Calculations on the band of the O-H stretch of hydrogen-bonded OH bonded to Si (the 2nd highest in wavenumber of 4 such; one mode per cell) at the reacting site before the step Si-O-H* + HfCl4 → Si-O-HfCl3* + HCl (earlier: SiCl4 binds at O-H and loses Cl as HCl, then H2O replaces the grafted group's Cl with OH, releasing HCl (three times)) on (101) surface of α-cristobalite SiO<sub>2</sub> with 4.9 Q³ silanols/nm² (slab model with a cell area of 1.6 nm²) with rev-vdW-DF2 (remark: not checked against measurements) yield an IR band intensity per simulation cell (electric field along the surface normal) of 90 km/mol.